DFT results

Compound & Space group & Case & Method & Remark & Result \\
\hline
Zr-Ag-Ni-In compound Zr$_2$AgNi$_3$In$_2$ & P-4m2 & -3% uniaxial deformation along [001] & r2SCAN & doubtful & energy difference ΔE with respect to the unstrained lattice 2.722 meV atom⁻¹ \\
La$_2$Mo$_4$O$_{15}$ (lanthanum molybdenum oxide) & P2$_1$/c & -0.5% equibiaxial strain in (001) & r2SCAN & - & energy difference ΔE with respect to the unstrained lattice 0.226 meV atom⁻¹; average of the two in-plane principal stresses (tension taken as positive) -0.465 GPa \\
W4SeTe7 & Pm & +0.8% uniaxial strain along [100] & rev-vdW-DF2 & - & energy difference ΔE with respect to the unstrained lattice 0.627 meV atom⁻¹; σ$_{uniaxial}$ (tensile > 0) 1.034 GPa \\
TiSi2-type RuAl$_2$ & - & under uniaxial strain of +3.6% in the [010] direction, other dimensions fixed & AM05 & - & energy difference ΔE with respect to the unstrained lattice 17.16 meV atom⁻¹; σ$_{uniaxial}$ (tensile > 0) 10.62 GPa \\
D019 Fe$_3$Ge & P6$_3$/mmc & -3.6% equibiaxial strain in (0001) & SevenNet-0 (machine-learned potential) & - & energy difference ΔE with respect to the unstrained lattice 31.76 meV atom⁻¹; average of the two in-plane principal stresses (tension taken as positive) -13.12 GPa \\
γ-ZrH & P4$_2$/mmc & (001) plane strained biaxially by +1.6%, remaining dimensions unchanged & r2SCAN & - & energy difference ΔE with respect to the unstrained lattice 5.055 meV atom⁻¹; average of the two in-plane principal stresses (tension taken as positive) 3.938 GPa \\
Ca$_2$LaInS$_4$ (calcium lanthanum indium sulfide) & P2/m & +1.2% equibiaxial strain in (001) & SCAN+rVV10 & - & energy difference ΔE with respect to the unstrained lattice 1.700 meV atom⁻¹; average of the two in-plane principal stresses (tension taken as positive) 0.882 GPa \\
fergusonite LuNbO4 & C2/c & -2% uniaxial strain along [010] & MACE-MPA-0+D3(BJ) (machine-learned potential) & - & energy difference ΔE with respect to the unstrained lattice 3.150 meV atom⁻¹; σ$_{uniaxial}$ (tensile > 0) -4.335 GPa \\
Ru2As3P & Pm & -2.4% biaxial strain in the (001) plane & r2SCAN & - & energy difference ΔE with respect to the unstrained lattice 25.03 meV atom⁻¹; average of the two in-plane principal stresses (tension taken as positive) -10.54 GPa \\
Zr$_2$Sn$_3$Se$_{10}$ (zirconium tin selenide) & C2/m & under uniaxial strain of +1.6% in the [010] direction, other dimensions fixed & rev-vdW-DF2 & - & energy difference ΔE with respect to the unstrained lattice 2.056 meV atom⁻¹; σ$_{uniaxial}$ (tensile > 0) 1.597 GPa \\
CuAu-type NbIr & - & +2% uniaxial deformation along [001] & HSE06 & doubtful & energy difference ΔE with respect to the unstrained lattice 7.662 meV atom⁻¹ \\
paraelectric BaAl$_2$O$_4$ & - & +1.2% uniaxial deformation along [0001] & PET-MAD-S 1.6 (machine-learned potential) & - & energy difference ΔE with respect to the unstrained lattice 1.321 meV atom⁻¹; σ$_{uniaxial}$ (tensile > 0) 2.361 GPa \\